compound, symmetry, system, theory, remark, result, expt.
WMo2, Fmmm, "(001) surface, 13.3 Å film", DFT-PBE, -, E_vac − EF 4.5 eV, -
Co₂NbScSb₂, #160, "(11-20) slab, 4.2 Å film", DFT (LDA), doubtful: the gap is so narrow that the bands may be crossed or inverted, computed lowest direct bandgap 0.220 eV, -
Al₃In₃Sb₄As₂, #8, -, DFT-PBE, -, mean atomic volume 31 Å³/atom, -
A-lanthanum sesquioxide, -, "(0001) slab, 12.4 Å film", DFT-PBE, -, computed band-gap energy 4.1 eV, "bulk La2O3 (P-3m1): band gap = 6.0 eV (indirect, approximate)"
MoTi₃N₂, #44, "(100) slab, 8.3 Å film", DFT-r2SCAN, -, D(E) averaged from about 0.2 eV below to about 0.2 eV above EF 0.681 states/eV per atom, -
HgTe, F-43m, -, DFT-PBE, -, ΔEf -0.2 eV/atom, "formation enthalpy = -7.6 kcal/mol, or -0.165 eV/atom (298 K)"
fergusonite yttrium orthoniobate, -, -, DFT (LDA), doubtful: it includes the strain energy of another functional's geometry, ΔEf -3.5 eV/atom, -
ZrSeF₂, #123, "neutral selenium self-interstitial (Seᵢ), 32-atom cell", DFT-PBEsol, -, computed widest gap in the density of states around EF 0.638 eV; computed energy separation between the highest filled and lowest empty states 0.638 eV, -